Simulation summary

HSE06+D3 predicts that an ultrathin sheet of trigonal LaTlI (P-3m1) (2L) has an electron affinity of 3.5 eV. BEEF-vdW predicts that monoclinic Zr4Ta2C5 (C2/m) has a formation energy of -0.9 eV per atom. DFT-PBEsol gives the (110) surface of Zr2AgIn (P4/mmm) (8.8 Å film) a work function of 3.9 eV. rev-vdW-DF2 gives a Pt dopant on a Pd site in half-Heusler ZrPdGe (F-43m) (substituted fraction x = 1/16) a computed widest gap near the Fermi level of 0.637 eV and a computed gap between filled and empty levels of 0.637 eV. DFT-HSE06 gives hexagonal Cd3S2Se(10-10) (P63mc) (slab thickness = 3.6 Å) a surface energy of 0.3 J/m². DFT-HSE06 predicts that monoclinic Ge11C(100) (C2) (slab thickness = 8.1 Å) has a computed band gap of 0.0 eV. r2SCAN+D3(BJ) gives a neutral S vacancy (site 2 of 2) in AuSbS2 (P-1) (32-atom cell) a mean outward shift of the defect site's first shell of neighbours of -0.202 Å and a largest shift of a host atom of 0.971 Å. DFT-PBEsol predicts that monoclinic PtNi3Si4(010) (P21/m) (slab thickness = 5.1 Å) has a work function of 4.7 eV. DFT-PBEsol gives a (11-20) film of LaAg2Zn (about 11 Å thick (on the ordered crystal's own axes), with Li for the outermost Ag) a work function of 3.2 eV. MACE-MPA-0 (machine-learned potential) predicts that tetragonal LaCuCoP2 (I-4m2) (remark: doubtful: it relaxed to a cell whose proportions differ from the given one's by over 8%) has a shear modulus (Hill average) of 41.23 GPa, a Young's modulus (Hill average) of 109.0 GPa, an elastic constant C11 of 212.2 GPa, an elastic constant C12 of 67.45 GPa, an elastic constant C13 of 86.39 GPa and an elastic constant C33 of 93.37 GPa. EAM (force field) gives CoPtNi2 (I4/mmm) a shear modulus (Hill average) of 62.80 GPa, a Young's modulus (Hill average) of 170.9 GPa, an elastic constant C11 of 250.9 GPa, an elastic constant C12 of 181.4 GPa, an elastic constant C13 of 183.0 GPa and an elastic constant C33 of 243.8 GPa. HISS predicts that monoclinic Mg3LuSc2N3O3 (C2/m) has a mean electron effective mass of 0.31 electron masses. DFT-PBEsol predicts that the (11-20) surface of AgGaTe2 (R3m) (8.9 Å film) has a surface energy of 0.2 J/m². MACE-MPA-0+D3(BJ) (machine-learned potential) gives an ultrathin sheet of monoclinic ScSb5Se3Te6 (Cm) (2L) a cleavage energy of 0.4 J/m². r2SCAN+SOC predicts that rhombohedral Pd3Ni3In14 (R3m) has a density of states within about 0.4 eV of the Fermi level of 0.257 states/eV per atom. DFT (LDA) predicts that a neutral Mg vacancy (site 3 of 3) in monoclinic CaMg6Cu6 (C2/m) (26-atom host supercell, chemical potentials taken from the elemental phases) (remark: doubtful: it includes the strain energy of another functional's geometry) has a formation energy of 1.6 eV. DFT-r2SCAN predicts that rhombohedral CuInSn(11-20) (R-3m) (slab thickness = 6.7 Å) has a density of states within about 0.2 eV of the Fermi level of 0.467 states/eV per atom. SevenNet-l3i5+D3(BJ) (machine-learned potential) gives BaSr3O8 (Immm) a formation energy of -2.0 eV per atom. PBEsol+D3(BJ) predicts that orthorhombic ZnP2(100) (Pna21) (slab thickness = 13.8 Å) has a surface energy of 0.9 J/m². DFT-PBEsol predicts that monoclinic Ni2Co4PdPt (Pm) has a density of 11.55 g/cm³, a mean distance to the nearest neighbour of 2.451 Å, a mean distance from Pd to its 12 nearest neighbours of 2.613 Å and a mean distance from Pt to its 12 nearest neighbours of 2.610 Å. HISS predicts that orthorhombic Mg2GeO4(010) (Pbam) (slab thickness = 18.0 Å) (remark: doubtful: it includes the strain energy of another functional's geometry) has a surface energy of 1.4 J/m². DFT-r2SCAN predicts that a neutral La-on-In antisite in La3Rh2AgIn3 (P31m) (27-atom cell) has a density of states within about 0.4 eV of the Fermi level of 0.616 states/eV per atom. EV93 predicts that trigonal PtNiAgAl3(11-20) (P3m1) (slab thickness = 8.6 Å) has a density of states within about 0.2 eV of the Fermi level of 0.432 states/eV per atom. DFT-r2SCAN gives the (100) surface of CdHg3ZnTe5 (Imm2) (9.1 Å film) an ionization potential of 5.2 eV.